Simulation summary

We ran r2SCAN ΔSCF on a Zn atom (neighbours O at 1.86, 1.90 and 2.00 Å; nearest metal Ga at 3.03 Å; 2.63 Å from the defect) at interstitial H (charge +1; as a hydroxyl; nearest metals Zn at 2.4 Å, Zn at 2.6 Å, In at 2.7 Å, Ga at 3.0 Å and In at 3.0 Å) in amorphous InGaZnO4 quenched at 270 K/ps (remark: not checked against measurements; a learned potential made the glass; includes a lasting rearrangement of the glass; without the cell's charged background, about 0.2 eV higher per unit of positive charge) and found that its Zn 2p core-level shift (CLS) from the mean Zn binding energy in the pristine film is 0.41 eV.